Simulation summary

| compound | system | theory | remark | result |
|---|---|---|---|---|
| hydroxylated α-Al2O3(0001), with 15.3 bridging OH per nm² | surface Al atom (bonded to 5 O; 1.4 Å below the adsorbate-free surface's top heavy atom) beside intact adsorbed BBr3, coverage 0.73 per nm² | r2SCAN+rVV10 | a bond of the surface opens | Al-O bond length (min) 1.79 Å; maximum Al–O bond length 1.89 Å |
| α-cristobalite SiO2(101) slab with single (Q3) silanols at a coverage of 4.9 nm⁻² | Al atom (in C2H8AlHfO3; bonded to 2 O and 2 C) of the adsorbed product of the step Hf-O-H* + AlMe3 → Hf-O-AlMe2* + CH4 (earlier: HfCl4 binds at O-H and loses Cl as HCl, then H2O replaces the grafted group's Cl with OH, releasing HCl (three times)), coverage 0.61 × 10¹⁴ cm⁻² | r2SCAN+rVV10 | the product may have lower forms | Al-O bond length (min) 1.80 Å; maximum Al–O bond length 1.91 Å; Al-C bond length (min) 1.95 Å; maximum Al–C bond length 1.97 Å; z − z(top heavy atom of the adsorbate-free surface) 2.7 Å |